Simulation summary

With RPBE on r2SCAN geometries, we obtain for scandium diffusing by the vacancy mechanism in Ti2CN (#141) (atomically ordered alloy, impurity substituting for titanium and paired with a vacant titanium site) (remark: the same calculation in r2SCAN missed its lab check) a diffusion activation energy at constant vacancy concentration of 4.21 eV.